Computed values

Formula, System, Theory, Remark, "Trace of the relaxation volume tensor for q = +1, EF at the VBM [Å^3]", "Relaxation volume at charge +1, Fermi level at the bottom of the conduction band [Å^3]"
β-gallia, "Fe_Ga–Zr_Ga complex, in its lowest form at each charge", DD-r2SCAN, not checked against measurements, 10.5, 17.6